First-principles data

HSE06 on r2SCAN geometries predicts that an O atom (bonded to 3 In and 1 Zn; 3.23 Å from the defect) at an O vacancy (charge +2; the missing O was bonded to 1 In and 3 Zn; nearest metals Zn at 1.8 Å, Zn at 2.0 Å, In at 2.7 Å, Zn at 2.7 Å and In at 3.3 Å) in amorphous In-Zn oxide (In:Zn = 2:1) (remark: such values missed their lab check; a learned potential made the glass) has a C_Q (e²qQ/h) of ¹⁷O of -3.13 MHz.
LAK on r2SCAN geometries gives an O atom (bonded to 3 In and 1 Zn at 1.95 to 2.50 Å) in amorphous 10:1:1 indium-gallium-zinc oxide (defect-free, quenched sample 6) (remark: such values missed their lab check; a learned potential made the glass) a C_Q (e²qQ/h) of ¹⁷O of 3.91 MHz.
HSE06 on r2SCAN geometries predicts that an O atom (bonded to 2 In and 2 Zn; 2.84 Å from the defect) at an O vacancy (charge 0; the missing O was bonded to 2 In and 2 Zn; nearest metals In at 1.5 Å, Zn at 1.9 Å, Zn at 2.4 Å, In at 2.5 Å and Zn at 2.9 Å) in a-In-Zn-O (cation ratio In:Zn = 1:2) (remark: such values missed their lab check; a learned potential made the glass; includes a lasting rearrangement of the glass) has a C_Q (e²qQ/h) of ¹⁷O of -2.50 MHz.
DFT-r2SCAN predicts that an O atom (bonded to 2 In and 1 Ga; 2.77 Å from the defect) at an O vacancy holding two H (charge 0; as two H on metals; the missing O was bonded to 2 In and 2 Ga; nearest metals Ga at 2.2 Å, Ga at 2.2 Å, In at 2.3 Å, In at 2.8 Å and In at 3.4 Å) in a-In-Ga-O (cation ratio In:Ga = 1:1) (remark: such values missed their lab check; a learned potential made the glass; the sign means little, as η is near 1) has a C_Q (e²qQ/h) of ¹⁷O of -4.27 MHz and an EFG asymmetry parameter η of 0.98.
HSE06 on r2SCAN geometries predicts that an O atom (bonded to 2 Ga and 1 Zn; 3.06 Å from the defect) at an O vacancy with one H 2.2 Å away (charge -1; as H on metal; the missing O was bonded to 1 Ga and 3 Zn; the metals nearest to the vacant site are Ga at 1.5 Å, Zn at 1.7 Å, Zn at 1.8 Å, Zn at 2.0 Å and Ga at 3.3 Å) in a-Ga-Zn-O (cation ratio Ga:Zn = 1:1) (remark: such values missed their lab check; a learned potential made the glass; metals trap two of the electrons) has a C_Q (e²qQ/h) of ¹⁷O of 5.36 MHz.
DFT-r2SCAN predicts that an O atom (bonded to 3 Ga; 3.85 Å from the defect) at an O vacancy (charge +2; the missing O was bonded to 3 Ga; nearest metals Ga at 1.8 Å, Ga at 2.4 Å, Ga at 2.6 Å, Ga at 2.9 Å and Ga at 3.3 Å) in a-Ga-Zn-O (cation ratio Ga:Zn = 5:1) (remark: such values missed their lab check; a learned potential made the glass; includes a lasting rearrangement of the glass) has a C_Q (e²qQ/h) of ¹⁷O of 5.95 MHz and an EFG asymmetry parameter η of 0.37.
r2SCAN with semicore states gives an O atom (bonded to 1 In and 2 Zn at 1.90 to 2.07 Å) in amorphous 4:1:1 indium-gallium-zinc oxide (defect-free, quenched sample 6) (remark: such values missed their lab check; a learned potential made the glass) a C_Q (e²qQ/h) of ¹⁷O of 5.10 MHz.
HSE06 on r2SCAN geometries gives an O atom (bonded to 3 In and 1 Zn; 3.60 Å from the defect) at an O vacancy (charge +2; the missing O was bonded to 4 In; nearest metals In at 2.1 Å, In at 2.4 Å, In at 2.6 Å, In at 3.1 Å and In at 3.1 Å) in a-In-Zn-O (cation ratio In:Zn = 5:1) (remark: such values missed their lab check; a learned potential made the glass) a C_Q (e²qQ/h) of ¹⁷O of 2.23 MHz.
LAK on r2SCAN geometries predicts that an O atom (bonded to 2 In and 2 Zn; 3.66 Å from the defect) at an O vacancy (charge +2; the missing O was bonded to 4 Zn; nearest metals Zn at 1.9 Å, Zn at 2.0 Å, Zn at 2.1 Å, Zn at 2.9 Å and Zn at 3.3 Å) in a-In-Zn-O (cation ratio In:Zn = 1:5) (remark: such values missed their lab check; a learned potential made the glass) has a C_Q (e²qQ/h) of ¹⁷O of -2.18 MHz.
HSE06 on r2SCAN geometries gives an O atom (bonded to 1 In, 1 Ga and 2 Zn; to 1 Ga and 2 Zn without the defect; 3.33 Å from the defect) at interstitial H (charge -1; as a hydroxyl; nearest metals Zn at 2.4 Å, Ga at 2.6 Å, Zn at 2.6 Å, Ga at 2.7 Å and Zn at 2.8 Å) in amorphous In-Ga-Zn oxide (In:Ga:Zn = 1:1:4) (remark: such values missed their lab check; a learned potential made the glass; the structure isn't a minimum in HSE06; it may ionize in a larger cell; metals trap two of the electrons, and in HSE06 such forms are almost never as stable as charge +1; includes a lasting rearrangement of the glass) a C_Q (e²qQ/h) of ¹⁷O of -2.96 MHz.
HSE06 on r2SCAN geometries gives an O atom (bonded to 2 In and 2 Zn; to 3 In and 2 Zn without the defect; 2.63 Å from the defect) at an O vacancy holding one H (charge -1; as H on metal; the missing O was bonded to 3 In and 1 Zn; nearest metals In at 2.0 Å, In at 2.0 Å, Zn at 2.3 Å, In at 2.5 Å and In at 3.7 Å) in amorphous 5:1:3 indium-gallium-zinc oxide (remark: such values missed their lab check; a learned potential made the glass; it may ionize in a larger cell; metals trap two of the electrons, and in HSE06 such forms are almost never as stable as charge +1) a C_Q (e²qQ/h) of ¹⁷O of -1.66 MHz.
r2SCAN with semicore states gives an O atom (bonded to 3 In and 1 Zn at 2.02 to 2.26 Å) in amorphous 3:2:1 indium-gallium-zinc oxide (defect-free, quenched sample 7) (remark: such values missed their lab check; a learned potential made the glass) a C_Q (e²qQ/h) of ¹⁷O of 2.69 MHz.
LAK on r2SCAN geometries gives an O atom (bonded to 2 In and 2 Zn; 3.08 Å from the defect) at an O vacancy with one H 3.4 Å away (charge -1; as H on metal; the missing O was bonded to 2 Ga and 2 Zn; the metals nearest to the vacant site are Zn at 1.3 Å, Zn at 1.6 Å, Ga at 2.3 Å, In at 2.8 Å and Ga at 3.2 Å) in amorphous InGaZnO4 (cooled at 3 K/ps) (remark: such values missed their lab check; a learned potential made the glass; it may ionize in a larger cell; metals trap two of the electrons, and in HSE06 such forms are almost never as stable as charge +1; the sign means little, as η is near 1) a C_Q (e²qQ/h) of ¹⁷O of -2.47 MHz.
DFT-r2SCAN gives an O atom (bonded to 2 In and 1 Ga; 3.61 Å from the defect) at an O vacancy (charge 0; the missing O was bonded to 2 In and 2 Ga; nearest metals In at 1.8 Å, Ga at 1.8 Å, In at 2.1 Å, Ga at 2.3 Å and Ga at 3.7 Å) in a-In-Ga-O (cation ratio In:Ga = 2:1) (remark: such values missed their lab check; a learned potential made the glass) a C_Q (e²qQ/h) of ¹⁷O of 4.73 MHz and an EFG asymmetry parameter η of 0.57.
LAK on r2SCAN geometries predicts that an O atom (bonded to 1 In, 1 Ga and 1 Zn; 2.54 Å from the defect) at interstitial H (charge +1; as a hydroxyl; nearest metals Zn at 2.5 Å, Zn at 2.5 Å, Ga at 2.5 Å, In at 2.7 Å and In at 3.2 Å) in amorphous In-Ga-Zn oxide (In:Ga:Zn = 2:1:2) (remark: such values missed their lab check; a learned potential made the glass) has a C_Q (e²qQ/h) of ¹⁷O of 5.93 MHz.
DFT-r2SCAN gives an O atom (bonded to 1 In and 2 Ga; 3.00 Å from the defect) at an O vacancy (charge 0; the missing O was bonded to 2 In and 1 Ga; nearest metals In at 1.8 Å, Ga at 1.8 Å, In at 2.5 Å, Ga at 3.6 Å and Ga at 3.6 Å) in amorphous In-Ga oxide (In:Ga = 1:2) (remark: such values missed their lab check; a learned potential made the glass) a C_Q (e²qQ/h) of ¹⁷O of 6.32 MHz and an EFG asymmetry parameter η of 0.40.